Simulation summary

When Rb2SeCl4I2 [I4/mmm] is calculated with r²SCAN, the density is 3.552 g/cm³, the mean distance to the nearest neighbour is 2.803 Å, the lattice constant a is 7.673 Å, the lattice constant c is 10.25 Å and the mean distance from I to its nearest neighbour is 2.805 Å. When BaSeO4 [I41/amd] is calculated with r²SCAN, the density is 4.373 g/cm³, the mean distance to the nearest neighbour is 1.823 Å, the lattice constant a is 7.810 Å, the lattice constant c is 6.980 Å and the mean distance from the Ba site to its 8 nearest neighbours is 2.758 Å.